Relaxed structures from a DFT study of N on Si's site at the C core of the basal 90° Shockley partial in SiC (P63mc)

They can include metastable forms and reference structures, such as a clean host or a free molecule. Learned potentials proposed many of the starting structures, and made any amorphous part.

The defect in the dipole's cell (C448NSi447, charge -1), relaxed in r2SCAN:
896
Lattice="19.5527 -20.1928 -1.5565 17.7566 20.1928 1.5522 0 0 12.3107" pbc="T T T"
C 8.89 -5.499 -0.064
C 17.58 -17.965 -0.014
Si 19.373 -17.343 -0.009
C 19.456 -15.449 -0.009
Si 15.94 -14.795 -0.011
Si 21.247 -14.826 -0.009
C 15.97 -12.905 -0.011
C 21.285 -12.923 -0.01
Si 14.206 -12.273 -0.012
Si 19.513 -12.289 -0.01
Si 24.858 -12.321 -0.015
C 14.204 -10.401 -0.013
C 19.521 -10.396 -0.011
C 24.868 -10.405 -0.011
Si 12.428 -9.787 -0.015
Si 17.742 -9.764 -0.011
Si 23.086 -9.76 -0.01
Si 28.434 -9.767 -0.012
C 12.41 -7.916 -0.02
C 17.719 -7.872 -0.011
C 23.077 -7.848 -0.009
C 28.443 -7.835 -0.007
Si 8.883 -7.343 -0.035
Si 14.166 -7.277 -0.011
Si 19.488 -7.24 -0.01
Si 24.858 -7.202 -0.007
Si 30.235 -7.208 -0.015
C 14.124 -5.401 -0.006
C 19.434 -5.35 -0.009
C 24.828 -5.288 -0.003
C 30.261 -5.29 -0.02
Si 10.642 -4.874 -0.031
Si 5.419 -4.803 -0.022
Si 15.864 -4.742 -0.007
Si 21.198 -4.706 -0.009
Si 32.082 -4.69 -0.011
Si 26.618 -4.62 0.032
C 10.666 -3.051 -0.036
C 5.5 -2.916 -0.01
C 15.757 -2.85 0.002
C 21.081 -2.811 -0.012
C 32.164 -2.784 -0.016
Si 3.801 -2.238 0.011
Si 13.958 -2.243 -0.003
Si 19.257 -2.197 -0.007
Si 24.639 -2.116 0.012
Si 30.375 -2.109 -0.028
C 13.692 -0.357 0.037
C 19.046 -0.311 -0.004
C 36.012 -0.304 -0.005
Si 11.832 0.245 0.041
C 26.562 -2.685 0.092
C 4.065 -0.349 0.065
Si 5.964 0.225 0.116
Si 27.168 0.537 0.371
C 8.115 -2.974 1.353
Si 25.076 0.534 1.403
C 20.234 -17.98 1.533
C 22.123 -15.467 1.532
C 16.807 -15.432 1.528
Si 23.925 -14.857 1.526
Si 18.586 -14.809 1.528
C 13.326 -12.882 1.528
C 18.624 -12.912 1.528
C 23.956 -12.943 1.525
Si 16.857 -12.28 1.527
Si 22.181 -12.299 1.528
C 11.548 -10.409 1.525
C 16.86 -10.397 1.526
C 22.192 -10.397 1.529
C 27.541 -10.414 1.526
Si 9.772 -9.801 1.523
Si 15.083 -9.773 1.526
Si 20.409 -9.763 1.528
Si 25.762 -9.76 1.528
C 9.764 -7.939 1.511
C 15.062 -7.891 1.524
C 20.391 -7.862 1.529
C 25.762 -7.835 1.531
Si 11.526 -7.318 1.522
Si 16.821 -7.253 1.527
Si 22.167 -7.227 1.53
Si 27.549 -7.191 1.536
C 11.501 -5.46 1.523
C 6.271 -5.439 1.513
C 16.768 -5.368 1.529
C 22.117 -5.332 1.531
C 27.556 -5.27 1.548
Si 8.046 -4.834 1.45
Si 13.22 -4.766 1.523
Si 18.521 -4.724 1.53
Si 23.89 -4.677 1.534
Si 29.385 -4.658 1.534
C 2.892 -2.869 1.54
C 13.121 -2.859 1.535
C 18.403 -2.83 1.532
C 23.773 -2.782 1.535
C 29.454 -2.76 1.534
Si 6.417 -2.32 1.52
Si 11.312 -2.272 1.503
Si 16.595 -2.212 1.537
Si 21.933 -2.175 1.532
Si 33.119 -2.174 1.527
C 1.351 -0.317 1.549
C 21.687 -0.292 1.529
C 33.36 -0.281 1.501
Si 19.885 0.329 1.538
Si 35.163 0.336 1.524
Si 29.926 0.394 1.524
C 9.042 1.908 1.527
C 14.373 2.181 1.55
C 19.722 2.221 1.54
Si 10.766 2.72 1.543
Si 16.145 2.82 1.544
Si 21.466 2.866 1.539
Si 31.858 2.894 1.544
C 10.681 4.634 1.541
C 5.255 4.687 1.542
C 16.066 4.712 1.543
C 21.395 4.75 1.545
C 31.921 4.78 1.543
Si 7.069 5.279 1.52
Si 12.465 5.302 1.543
Si 17.836 5.355 1.543
Si 28.426 5.459 1.548
C 7.082 7.212 1.534
C 12.442 7.218 1.544
C 17.798 7.251 1.543
C 23.119 7.284 1.547
C 28.426 7.322 1.542
Si 10.654 7.845 1.542
Si 16.013 7.869 1.544
Si 21.342 7.89 1.545
Si 26.651 7.919 1.548
C 10.659 9.767 1.545
C 16.008 9.765 1.545
C 21.33 9.766 1.543
C 26.644 9.778 1.538
Si 14.23 10.401 1.545
Si 19.56 10.399 1.544
Si 24.869 10.388 1.54
C 14.253 12.308 1.548
C 19.575 12.289 1.545
C 24.867 12.253 1.534
Si 16.043 12.93 1.547
Si 21.352 12.904 1.541
C 16.098 14.824 1.549
C 21.394 14.784 1.543
Si 17.896 15.45 1.549
Si 27.66 -2.094 1.608
C 10.873 -0.292 1.6
C 16.365 -0.327 1.551
Si 3.166 0.299 1.562
N 9.379 0.329 1.63
Si 14.525 0.287 1.569
C 3.361 2.192 1.553
C 30.083 2.288 1.558
C 24.909 2.386 1.551
Si 5.197 2.784 1.55
Si 26.661 2.992 1.602
C 26.664 4.847 1.573
Si 23.146 5.405 1.551
C 18.007 17.346 1.555
Si 16.26 17.994 1.552
C 6.812 -0.475 1.745
C 28.154 -0.24 1.737
C 8.4 -0.363 2.476
Si 8.842 -2.299 2.893
Si 8.883 -7.324 3.043
C 8.88 -5.463 3.017
Si 10.618 -4.821 3.045
Si 24.68 -2.12 3.044
C 24.407 -0.238 3
C 30.819 -0.249 3.015
Si 22.549 0.36 3.047
Si 7.957 2.689 3.023
C 7.965 4.623 3.039
C 17.576 -17.964 3.066
Si 19.37 -17.342 3.069
C 19.454 -15.449 3.068
Si 15.95 -14.781 3.067
Si 21.245 -14.825 3.069
C 15.977 -12.897 3.067
C 21.284 -12.922 3.067
Si 14.208 -12.275 3.068
Si 19.512 -12.289 3.068
Si 24.857 -12.317 3.063
C 14.206 -10.403 3.065
C 19.52 -10.396 3.067
C 24.868 -10.402 3.067
Si 12.431 -9.79 3.062
Si 17.741 -9.765 3.066
Si 23.085 -9.759 3.068
Si 28.433 -9.765 3.068
C 12.416 -7.923 3.056
C 17.719 -7.873 3.065
C 23.076 -7.847 3.068
C 28.442 -7.833 3.076
Si 14.168 -7.275 3.058
Si 19.487 -7.241 3.067
Si 24.858 -7.202 3.07
Si 30.235 -7.208 3.077
C 14.125 -5.395 3.055
C 19.432 -5.351 3.068
C 24.831 -5.291 3.07
C 30.263 -5.29 3.085
Si 5.422 -4.8 3.058
Si 15.865 -4.74 3.065
Si 21.196 -4.708 3.069
Si 32.089 -4.698 3.075
Si 26.621 -4.623 3.076
C 5.513 -2.922 3.062
C 10.581 -2.931 3.056
C 15.753 -2.847 3.07
C 21.075 -2.815 3.069
C 32.183 -2.803 3.079
C 26.57 -2.689 3.079
Si 3.8 -2.244 3.074
Si 13.953 -2.237 3.074
Si 19.255 -2.198 3.07
Si 30.413 -2.112 3.07
C 13.649 -0.36 3.119
C 3.991 -0.347 3.101
C 19.035 -0.314 3.068
C 36.002 -0.302 3.074
Si 5.797 0.243 3.132
Si 0.508 0.32 3.09
Si 17.229 0.312 3.077
Si 32.564 0.36 3.052
C 6.076 2.135 3.082
C 11.671 2.132 3.111
C 17.066 2.206 3.079
C 22.353 2.247 3.08
C 32.711 2.255 3.077
C 27.526 2.377 3.148
Si 2.493 2.828 3.093
Si 13.453 2.783 3.097
Si 18.821 2.844 3.077
Si 24.069 2.93 3.101
Si 34.487 2.87 3.077
Si 29.276 2.999 3.093
C 13.378 4.682 3.085
C 18.74 4.731 3.08
C 24.03 4.802 3.1
C 29.3 4.851 3.083
Si 9.762 5.268 3.074
Si 15.156 5.335 3.083
Si 20.499 5.375 3.082
Si 25.782 5.447 3.107
Si 31.07 5.437 3.082
C 9.76 7.201 3.08
C 15.123 7.239 3.083
C 20.464 7.264 3.083
C 25.77 7.312 3.091
Si 7.981 7.853 3.075
Si 13.333 7.857 3.083
Si 18.684 7.88 3.082
Si 23.994 7.908 3.086
Si 29.31 7.921 3.082
C 13.333 9.765 3.084
C 18.674 9.767 3.082
C 23.985 9.773 3.08
Si 11.554 10.416 3.084
Si 16.9 10.4 3.083
Si 22.215 10.397 3.08
C 11.569 12.341 3.087
C 16.921 12.298 3.085
C 22.223 12.278 3.079
Si 13.368 12.95 3.085
Si 18.704 12.921 3.084
Si 23.999 12.884 3.071
C 18.757 14.809 3.086
C 13.413 14.851 3.086
Si 20.546 15.432 3.083
Si 15.225 15.467 3.087
C 15.329 17.365 3.088
Si 18.918 17.98 3.094
Si 11.748 0.237 3.182
Si 27.874 0.564 3.444
Si 8.333 0.24 4.335
C 8.071 -2.966 4.489
Si 29.969 0.54 4.473
C 20.232 -17.979 4.607
C 22.122 -15.465 4.607
C 16.806 -15.435 4.607
Si 23.923 -14.852 4.604
Si 18.586 -14.81 4.608
C 13.322 -12.889 4.606
C 18.624 -12.913 4.607
C 23.955 -12.94 4.603
Si 16.857 -12.28 4.607
Si 22.181 -12.298 4.606
C 11.548 -10.408 4.601
C 16.859 -10.397 4.606
C 22.192 -10.396 4.606
C 27.539 -10.413 4.604
Si 9.772 -9.799 4.598
Si 15.083 -9.771 4.602
Si 20.409 -9.762 4.606
Si 25.761 -9.757 4.607
C 9.764 -7.936 4.583
C 15.06 -7.887 4.599
C 20.392 -7.86 4.606
C 25.76 -7.832 4.61
Si 11.527 -7.316 4.586
Si 16.821 -7.253 4.603
Si 22.169 -7.224 4.607
Si 27.544 -7.182 4.615
C 11.508 -5.454 4.577
C 6.266 -5.447 4.593
C 16.768 -5.368 4.603
C 22.124 -5.326 4.607
C 27.534 -5.246 4.627
Si 8.029 -4.837 4.551
Si 13.244 -4.79 4.6
Si 18.521 -4.725 4.606
Si 23.902 -4.67 4.607
Si 29.339 -4.607 4.61
C 2.899 -2.863 4.617
C 13.179 -2.911 4.609
C 18.404 -2.832 4.608
C 23.807 -2.767 4.598
C 29.337 -2.631 4.606
Si 11.411 -2.354 4.622
Si 6.383 -2.288 4.609
Si 16.599 -2.215 4.609
Si 21.945 -2.173 4.6
Si 33.13 -2.175 4.609
C 1.361 -0.317 4.635
C 16.387 -0.329 4.613
C 21.688 -0.293 4.577
C 33.361 -0.282 4.606
Si 14.567 0.288 4.625
Si 19.885 0.328 4.596
Si 35.162 0.337 4.616
Si 25.115 0.387 4.599
C 8.804 2.097 4.559
C 3.369 2.189 4.635
C 14.399 2.183 4.623
C 19.718 2.221 4.614
C 24.956 2.285 4.632
C 30.141 2.39 4.621
Si 10.685 2.692 4.619
Si 5.206 2.782 4.635
Si 16.16 2.824 4.62
Si 21.46 2.866 4.616
Si 31.892 2.937 4.618
C 10.658 4.625 4.622
C 5.258 4.688 4.622
C 16.072 4.715 4.62
C 21.393 4.752 4.62
C 26.662 4.834 4.649
C 31.941 4.809 4.619
Si 7.067 5.286 4.6
Si 12.454 5.296 4.621
Si 17.84 5.357 4.62
Si 23.14 5.419 4.627
Si 28.425 5.449 4.631
C 7.083 7.217 4.61
C 12.437 7.217 4.622
C 17.8 7.253 4.621
C 23.115 7.292 4.624
C 28.425 7.316 4.623
Si 10.653 7.851 4.619
Si 16.015 7.871 4.621
Si 21.34 7.894 4.621
Si 26.651 7.919 4.626
C 10.658 9.771 4.622
C 16.008 9.766 4.622
C 21.33 9.771 4.619
C 26.644 9.778 4.616
Si 14.231 10.404 4.622
Si 19.56 10.4 4.621
Si 24.87 10.393 4.616
C 14.252 12.311 4.624
C 19.576 12.29 4.622
C 24.87 12.263 4.61
Si 16.043 12.931 4.624
Si 21.354 12.906 4.619
C 16.098 14.825 4.625
C 21.398 14.786 4.619
Si 17.896 15.452 4.626
C 18.006 17.35 4.631
Si 16.257 17.995 4.629
Si 27.378 -2.065 4.674
C 6.591 -0.396 4.687
Si 3.185 0.296 4.657
Si 26.667 2.973 4.675
C 11.006 -0.523 4.831
C 26.891 -0.233 4.799
C 9.485 -0.543 5.524
Si 8.973 -2.373 5.999
C 17.581 -17.965 6.142
Si 19.374 -17.344 6.148
C 19.457 -15.45 6.147
Si 15.94 -14.795 6.145
Si 21.248 -14.827 6.148
C 15.971 -12.905 6.144
C 21.286 -12.923 6.146
Si 14.206 -12.273 6.143
Si 19.514 -12.289 6.145
Si 24.855 -12.314 6.143
C 14.205 -10.401 6.141
C 19.521 -10.396 6.145
C 24.866 -10.401 6.145
Si 12.429 -9.788 6.139
Si 17.742 -9.765 6.143
Si 23.085 -9.758 6.146
Si 28.433 -9.766 6.145
C 12.412 -7.918 6.131
C 17.72 -7.872 6.142
C 23.076 -7.846 6.147
C 28.442 -7.835 6.15
Si 8.882 -7.334 6.12
Si 14.169 -7.279 6.139
Si 19.488 -7.241 6.144
Si 24.858 -7.201 6.149
Si 30.235 -7.208 6.141
C 8.887 -5.483 6.093
C 14.13 -5.404 6.141
C 19.434 -5.351 6.144
C 30.261 -5.29 6.136
Si 10.645 -4.879 6.132
Si 5.418 -4.803 6.134
Si 15.871 -4.746 6.145
Si 21.199 -4.707 6.145
Si 32.083 -4.691 6.145
C 10.656 -3.05 6.136
C 5.499 -2.924 6.136
C 21.083 -2.811 6.142
C 32.164 -2.784 6.139
Si 19.261 -2.198 6.145
Si 30.376 -2.109 6.127
C 19.051 -0.312 6.146
C 24.229 -0.262 6.103
C 36.013 -0.304 6.148
C 30.642 -0.217 6.079
Si 22.483 0.35 6.128
Si 32.498 0.371 6.124
C 11.694 2.125 6.149
Si 7.956 2.732 6.122
C 7.958 4.653 6.143
C 24.828 -5.287 6.153
Si 26.618 -4.62 6.187
C 15.773 -2.856 6.15
C 26.562 -2.685 6.247
Si 13.985 -2.252 6.154
Si 3.799 -2.237 6.164
Si 24.638 -2.116 6.167
C 13.779 -0.363 6.176
C 4.04 -0.343 6.216
Si 11.98 0.228 6.221
Si 0.504 0.321 6.164
Si 17.235 0.311 6.156
C 6.097 2.146 6.189
C 17.069 2.205 6.16
C 22.343 2.246 6.151
C 32.699 2.256 6.155
C 27.513 2.353 6.227
Si 2.489 2.831 6.169
Si 13.466 2.795 6.155
Si 18.823 2.841 6.157
Si 24.063 2.934 6.154
Si 29.267 2.947 6.176
Si 34.483 2.867 6.158
C 13.385 4.69 6.159
C 18.741 4.73 6.159
C 24.027 4.803 6.158
C 29.293 4.82 6.168
Si 9.761 5.285 6.155
Si 15.161 5.339 6.158
Si 20.5 5.374 6.16
Si 25.781 5.444 6.18
Si 31.063 5.426 6.16
C 9.761 7.213 6.158
C 15.126 7.242 6.159
C 20.464 7.264 6.16
C 25.769 7.311 6.166
Si 7.979 7.858 6.154
Si 13.336 7.86 6.159
Si 18.684 7.88 6.16
Si 23.994 7.908 6.162
Si 29.309 7.923 6.159
C 13.335 9.766 6.16
C 18.674 9.767 6.16
C 23.985 9.774 6.156
Si 11.556 10.413 6.162
Si 16.9 10.401 6.161
Si 22.214 10.397 6.158
C 11.575 12.331 6.165
C 16.921 12.299 6.162
C 22.222 12.276 6.157
Si 13.37 12.948 6.165
Si 18.704 12.922 6.161
Si 23.997 12.88 6.151
C 13.419 14.847 6.168
C 18.758 14.811 6.163
Si 20.548 15.434 6.161
Si 15.228 15.466 6.166
C 15.336 17.364 6.169
Si 18.921 17.98 6.171
Si 5.907 0.243 6.267
Si 27.167 0.537 6.526
Si 9.397 0.216 7.342
Si 8.044 -4.832 7.627
C 8.107 -2.985 7.567
Si 25.075 0.534 7.559
C 8.981 2.115 7.585
C 20.234 -17.981 7.69
C 22.124 -15.468 7.69
C 16.807 -15.433 7.683
Si 23.927 -14.859 7.687
Si 18.587 -14.809 7.684
C 13.326 -12.882 7.683
C 18.624 -12.913 7.684
C 23.957 -12.944 7.684
Si 16.857 -12.281 7.682
Si 22.182 -12.299 7.685
C 11.549 -10.41 7.679
C 16.86 -10.398 7.681
C 22.192 -10.397 7.684
C 27.54 -10.415 7.685
Si 9.772 -9.803 7.676
Si 15.084 -9.775 7.68
Si 20.409 -9.763 7.684
Si 25.762 -9.76 7.685
C 9.764 -7.941 7.662
C 15.063 -7.894 7.677
C 20.39 -7.862 7.684
C 25.762 -7.835 7.687
Si 11.529 -7.324 7.675
Si 16.822 -7.255 7.681
Si 22.166 -7.227 7.686
Si 27.549 -7.191 7.693
C 11.511 -5.471 7.675
C 6.267 -5.444 7.671
C 16.773 -5.371 7.682
C 22.117 -5.332 7.686
C 27.556 -5.27 7.703
Si 13.238 -4.786 7.68
Si 18.524 -4.726 7.684
Si 23.89 -4.677 7.689
Si 29.385 -4.658 7.689
C 2.889 -2.87 7.693
C 13.172 -2.897 7.689
C 18.413 -2.833 7.685
C 23.772 -2.782 7.691
C 29.454 -2.76 7.689
Si 6.395 -2.355 7.683
Si 11.391 -2.322 7.68
Si 16.611 -2.216 7.69
Si 21.933 -2.175 7.687
Si 33.12 -2.174 7.682
C 11.147 -0.427 7.736
C 1.342 -0.317 7.705
C 16.398 -0.331 7.703
C 21.685 -0.293 7.685
C 33.361 -0.281 7.656
Si 3.152 0.3 7.721
Si 14.583 0.286 7.725
Si 19.883 0.328 7.694
Si 35.165 0.335 7.679
Si 29.926 0.394 7.679
C 3.355 2.193 7.709
C 14.388 2.18 7.703
C 19.722 2.22 7.696
C 30.083 2.288 7.713
C 24.909 2.386 7.706
Si 5.187 2.791 7.707
Si 10.761 2.761 7.679
Si 16.154 2.823 7.7
Si 21.466 2.865 7.695
Si 31.859 2.894 7.699
C 5.251 4.695 7.7
C 10.694 4.666 7.692
C 16.07 4.714 7.698
C 21.395 4.75 7.7
C 26.664 4.847 7.728
C 31.921 4.78 7.698
Si 7.059 5.303 7.681
Si 12.472 5.318 7.698
Si 17.838 5.356 7.698
Si 23.146 5.406 7.706
Si 28.425 5.459 7.703
C 7.079 7.227 7.693
C 12.447 7.229 7.699
C 17.8 7.252 7.698
C 23.119 7.284 7.701
C 28.425 7.323 7.697
Si 10.656 7.852 7.698
Si 16.014 7.871 7.699
Si 21.343 7.891 7.699
Si 26.65 7.92 7.702
C 10.659 9.772 7.701
C 16.008 9.766 7.7
C 21.331 9.768 7.697
C 26.644 9.779 7.692
Si 14.231 10.402 7.701
Si 19.561 10.399 7.699
Si 24.869 10.392 7.694
C 14.253 12.309 7.703
C 19.575 12.289 7.699
C 24.868 12.258 7.688
Si 16.043 12.93 7.702
Si 21.353 12.905 7.697
C 16.098 14.824 7.704
C 21.395 14.784 7.697
Si 17.897 15.451 7.703
C 18.007 17.347 7.708
Si 16.26 17.994 7.706
Si 27.66 -2.094 7.763
Si 26.661 2.992 7.757
C 6.692 -0.504 7.86
C 28.155 -0.24 7.892
C 8.169 -0.467 8.526
C 17.576 -17.965 9.222
Si 19.37 -17.343 9.226
C 19.454 -15.449 9.224
Si 15.95 -14.782 9.223
Si 21.245 -14.826 9.225
C 15.977 -12.897 9.223
C 21.283 -12.922 9.223
Si 14.209 -12.275 9.223
Si 19.512 -12.289 9.223
Si 24.862 -12.325 9.222
C 14.207 -10.404 9.221
C 19.52 -10.396 9.223
C 24.87 -10.407 9.223
Si 12.431 -9.793 9.218
Si 17.741 -9.766 9.222
Si 23.087 -9.762 9.223
Si 28.434 -9.767 9.225
C 12.418 -7.927 9.211
C 17.718 -7.873 9.222
C 23.077 -7.848 9.224
C 28.442 -7.834 9.232
Si 8.883 -7.335 9.198
Si 14.171 -7.283 9.214
Si 19.487 -7.242 9.224
Si 24.859 -7.203 9.225
Si 30.235 -7.209 9.233
C 8.881 -5.487 9.174
C 14.136 -5.411 9.212
C 19.432 -5.352 9.225
C 24.831 -5.291 9.225
C 30.263 -5.291 9.241
Si 5.414 -4.813 9.218
Si 10.617 -4.831 9.196
Si 15.872 -4.746 9.221
Si 21.196 -4.709 9.225
Si 32.089 -4.698 9.23
Si 26.621 -4.623 9.232
C 10.598 -2.971 9.194
C 5.493 -2.938 9.222
C 15.778 -2.854 9.225
C 21.075 -2.816 9.226
C 32.183 -2.803 9.234
C 26.57 -2.689 9.234
Si 13.987 -2.251 9.231
Si 3.789 -2.248 9.233
Si 8.865 -2.229 9.196
Si 19.256 -2.199 9.229
Si 24.679 -2.12 9.2
Si 30.413 -2.113 9.226
C 19.036 -0.315 9.229
C 36.001 -0.302 9.231
C 24.406 -0.238 9.156
C 30.82 -0.249 9.17
Si 0.507 0.319 9.249
Si 17.231 0.31 9.243
Si 22.548 0.36 9.204
Si 32.565 0.36 9.207
C 6.074 2.125 9.229
C 11.675 2.115 9.237
C 17.067 2.204 9.238
C 22.352 2.247 9.236
C 32.711 2.255 9.232
Si 7.953 2.701 9.15
Si 13.453 2.783 9.243
Si 18.82 2.843 9.234
Si 34.487 2.87 9.232
Si 29.276 2.999 9.248
C 7.961 4.63 9.197
C 13.381 4.683 9.237
C 18.74 4.73 9.236
C 29.3 4.851 9.238
Si 9.763 5.274 9.228
Si 15.158 5.335 9.239
Si 20.499 5.375 9.237
Si 31.07 5.437 9.237
C 9.761 7.205 9.235
C 15.124 7.24 9.238
C 20.464 7.263 9.237
C 25.77 7.312 9.245
Si 7.98 7.852 9.236
Si 13.334 7.86 9.24
Si 18.684 7.879 9.237
Si 23.994 7.907 9.24
Si 29.31 7.921 9.236
C 13.333 9.767 9.241
C 18.673 9.766 9.237
C 23.985 9.772 9.233
Si 11.554 10.416 9.241
Si 16.9 10.4 9.239
Si 22.214 10.396 9.236
C 11.569 12.342 9.243
C 16.92 12.298 9.24
C 22.221 12.275 9.235
Si 13.368 12.95 9.241
Si 18.703 12.92 9.239
Si 23.997 12.882 9.229
C 18.756 14.809 9.241
C 13.413 14.851 9.241
Si 20.544 15.43 9.238
Si 15.225 15.467 9.242
C 15.33 17.366 9.243
Si 18.915 17.979 9.248
C 3.966 -0.351 9.265
C 13.732 -0.365 9.268
Si 5.765 0.229 9.293
Si 11.877 0.202 9.299
C 27.526 2.377 9.304
Si 2.493 2.826 9.252
Si 24.068 2.93 9.256
C 24.03 4.801 9.256
Si 25.782 5.446 9.262
Si 27.874 0.564 9.599
Si 8.351 0.186 10.339
Si 29.97 0.54 10.628
C 9.765 -7.944 10.739
Si 11.527 -7.318 10.742
C 11.511 -5.461 10.732
Si 8.012 -4.879 10.706
C 8.019 -3.059 10.656
Si 11.443 -2.371 10.741
C 21.687 -0.293 10.735
C 8.815 2.045 10.679
C 20.234 -17.979 10.764
C 22.122 -15.467 10.763
C 16.805 -15.435 10.762
Si 23.926 -14.859 10.759
Si 18.585 -14.81 10.764
C 13.323 -12.889 10.762
C 18.623 -12.913 10.763
C 23.955 -12.946 10.758
Si 16.857 -12.28 10.762
Si 22.181 -12.3 10.761
C 11.55 -10.41 10.757
C 16.859 -10.397 10.762
C 22.192 -10.397 10.762
C 27.541 -10.419 10.76
Si 9.773 -9.804 10.753
Si 15.083 -9.772 10.76
Si 20.41 -9.762 10.762
Si 25.763 -9.761 10.762
C 15.06 -7.889 10.759
C 20.393 -7.861 10.762
C 25.761 -7.834 10.765
Si 16.82 -7.253 10.761
Si 22.169 -7.225 10.763
Si 27.544 -7.182 10.771
C 6.248 -5.476 10.751
C 16.767 -5.369 10.764
C 22.124 -5.327 10.764
C 27.534 -5.246 10.782
Si 13.251 -4.8 10.752
Si 18.52 -4.725 10.765
Si 23.901 -4.67 10.762
Si 29.339 -4.607 10.766
C 2.895 -2.866 10.777
C 13.208 -2.935 10.756
C 18.404 -2.832 10.768
C 23.806 -2.767 10.754
C 29.337 -2.631 10.761
Si 6.381 -2.312 10.759
Si 16.598 -2.216 10.773
Si 21.944 -2.173 10.758
Si 33.13 -2.175 10.765
Si 27.378 -2.065 10.829
C 6.612 -0.418 10.827
C 1.36 -0.318 10.797
C 16.381 -0.331 10.786
C 33.361 -0.282 10.762
Si 3.185 0.293 10.823
Si 14.556 0.286 10.803
Si 19.883 0.328 10.757
Si 35.162 0.336 10.773
Si 25.115 0.387 10.754
C 3.373 2.185 10.794
C 14.391 2.181 10.78
C 19.717 2.22 10.772
C 24.956 2.285 10.787
C 30.141 2.39 10.777
Si 10.685 2.671 10.752
Si 5.215 2.767 10.791
Si 16.154 2.822 10.777
Si 21.459 2.865 10.772
Si 31.892 2.937 10.773
Si 26.667 2.973 10.831
C 10.658 4.613 10.766
C 5.263 4.675 10.782
C 16.071 4.713 10.776
C 21.392 4.751 10.776
C 26.662 4.833 10.804
C 31.941 4.809 10.774
Si 7.079 5.255 10.768
Si 12.452 5.29 10.773
Si 17.838 5.356 10.776
Si 23.14 5.418 10.782
Si 28.425 5.448 10.786
C 7.088 7.199 10.775
C 12.437 7.213 10.775
C 17.8 7.252 10.776
C 23.115 7.292 10.779
C 28.426 7.316 10.778
Si 10.653 7.846 10.776
Si 16.014 7.87 10.777
Si 21.34 7.892 10.776
Si 26.652 7.917 10.781
C 10.658 9.768 10.779
C 16.008 9.766 10.778
C 21.328 9.768 10.774
C 26.644 9.775 10.77
Si 14.231 10.403 10.779
Si 19.559 10.398 10.776
Si 24.869 10.388 10.771
C 14.252 12.311 10.78
C 19.572 12.287 10.777
C 24.867 12.254 10.766
Si 16.043 12.931 10.779
Si 21.349 12.901 10.775
C 16.097 14.825 10.781
C 21.39 14.78 10.775
Si 17.896 15.452 10.781
C 18.006 17.349 10.787
Si 16.257 17.994 10.785
C 11.1 -0.549 10.853
C 9.598 -0.886 10.991
C 26.891 -0.233 10.954
Si 9.008 -2.33 12.028
C 30.642 -0.217 12.235
C 24.23 -0.261 12.258
Si 0.504 0.321 12.323
Si 17.225 0.311 12.321
Si 22.485 0.351 12.284
Si 32.497 0.371 12.28
C 6.108 2.116 12.346
C 11.674 2.136 12.297
C 17.064 2.205 12.317
C 22.344 2.246 12.306
C 32.699 2.256 12.311
Si 7.985 2.6 12.287
Si 2.492 2.829 12.325
Si 13.452 2.787 12.308
Si 18.82 2.841 12.314
Si 24.063 2.935 12.31
Si 29.268 2.947 12.331
Si 34.483 2.867 12.314
C 7.982 4.577 12.317
C 13.379 4.685 12.313
C 18.74 4.729 12.315
C 24.027 4.803 12.314
C 29.293 4.82 12.324
Si 9.764 5.255 12.309
Si 15.156 5.336 12.313
Si 20.499 5.374 12.316
Si 25.782 5.444 12.336
Si 31.063 5.426 12.315
C 9.761 7.194 12.314
C 15.124 7.239 12.315
C 20.464 7.263 12.316
C 25.77 7.31 12.322
Si 7.982 7.849 12.311
Si 13.333 7.854 12.314
Si 18.684 7.879 12.316
Si 23.994 7.906 12.318
Si 29.31 7.922 12.314
C 13.334 9.762 12.316
C 18.674 9.766 12.316
C 23.984 9.771 12.312
Si 11.556 10.41 12.317
Si 16.9 10.4 12.317
Si 22.211 10.391 12.313
C 11.575 12.329 12.32
C 16.92 12.298 12.318
C 22.214 12.266 12.312
Si 13.37 12.947 12.321
Si 18.703 12.92 12.317
Si 23.988 12.864 12.306
C 13.419 14.847 12.323
C 18.756 14.809 12.319
Si 20.545 15.432 12.318
Si 15.228 15.466 12.322
C 15.336 17.364 12.325
Si 18.919 17.979 12.33
C 27.514 2.353 12.382
